* AlSi$_8$As in #160: HSE06 complexity factor of the electrons in HSE06 13.3, electron mass in HSE06, in the lightest direction 0.24 mₑ, electron mass in HSE06, in the heaviest direction 34.07 mₑ, least vertical distance from the electrons' band to the next, near its edge, in HSE06 0.29 eV, assured complexity factor of the electrons in HSE06 13.3, assured density-of-states mass of the electrons in HSE06 2.05 mₑ
* Cu2Se in P21/c: r²SCAN+rVV10 density 6.97 g/cm³, energy above competing phases 31 meV/atom, cohesive energy 3.78 eV/atom; vs measured: Cu2Se (phase not stated): cohesive energy = 3.34 eV per atom (heats of formation); Cu2Se (α, Fm-3m): density = 7.1 g/cm³
* N-phase NaNbO$_3$: PBEsol largest longitudinal piezoelectric stress coefficient 6.18 C/m², largest longitudinal piezoelectric strain coefficient 89.5 pC/N, largest longitudinal piezoelectric voltage coefficient 81.2 mV m/N, largest piezoelectric shear coefficient 179.8 pC/N, hydrostatic piezoelectric coefficient 14.3 pC/N, largest coupling of a longitudinal thickness vibration 34.6 %
* Mg$_2$InN in #194: r²SCAN energy of formation -0.51 eV/atom
* TeS$_2$ in #166: HSE06+D3 electronic permittivity 14.42, lowest optical vibration at Γ -68 cm⁻¹, highest vibration at Γ, with the longitudinal shift 319 cm⁻¹
* Sr$_2$Ru$_3$O$_8$ in #12: r²SCAN lowest optical vibration at Γ 110 cm⁻¹
* Pd$_3$CuH$_4$ in #55: r²SCAN shear modulus 22 GPa, Young's modulus 61 GPa
* TlPbMn$_2$SeBr$_5$ in #38, wavelength: 193: HSE06 with independent particles absorption coefficient at 193 nm on HSE06's bands 110.89 per μm, electronic permittivity by independent particles on HSE06's bands 5.04, Abbe number on HSE06's bands 15.8
* HfGeO$_4$ in #88, temperature: 300: Boltzmann equation in r²SCAN mean lattice thermal conductivity in r2SCAN at 300 K 12.4 W/(m K), lattice thermal conductivity in its worst direction at 300 K by the Boltzmann equation in r2SCAN 9.62 W/(m K), ratio of the best direction's lattice thermal conductivity to the worst's at 300 K by the Boltzmann equation in r2SCAN 1.43, mean width of the phonons, as a share of their frequency, at 300 K by the Boltzmann equation in r2SCAN 1.08 %, share of the lattice thermal conductivity that is tunnelling between modes at 300 K by the Boltzmann equation in r2SCAN 3.01 %
* CoPt$_2$ in #141: r²SCAN+DMFT at 600 K with a fixed double counting resistivity's change with a tenth of the assumed scattering rate 17 %, paramagnet's electronic thermal conductivity at 600 K by DMFT 34.2 W/(m K)
* Mg$_4$P$_6$ON$_{12}$ in #217: r²SCAN volume 11.5 Å³/atom
* PbSn$_2$O$_6$(011) surface in #14: r²SCAN surface energy 1.20 J/m2